Computed values

HSE06 predicts that a cadmium dopant on a silicon site in 4H-CSi (4H, charge state +1, S = 3/2, hexagonal Si site, approximately C_3v symmetry) (remark: such values missed their lab check; not corrected for spin contamination; values under 150 MHz may be the supercell's) has a zero-field splitting D (spin-spin part only) of 73 MHz and a size of the zero-field splitting E (spin-spin part only) of 0.00 MHz.